NbVRuC [P-6m2] by DFT (PBEsol) -> lowest optical phonon frequency at Γ (imaginary shown as negative) 51.64 cm-1, phonon-limited in-plane resistivity ρ_ab at 300 K 37.08 micro-ohm cm, c-axis electron-phonon resistivity at 300 K 89.25 micro-ohm cm, electron-phonon interaction constant lambda 0.849, electron mean free path (EMFP) at 300 K 2.314 nm
Sc4Zr2Cr2ON [I4/mmm] by DFT (r2SCAN) (remark: doubtful) -> lowest optical phonon frequency at Γ (imaginary shown as negative) -80.95 cm-1